Simulation summary

At the DFT (PBEsol) level, the Ti-Cr compound Ti3Cr5 [Im-3m] shows a lattice parameter along the a axis of 5.889 Å, a ρ of 6.562 g/cm³, an average nearest-neighbor distance of 2.550 Å and an average distance from Cr to its 8 nearest neighbors of 2.550 Å.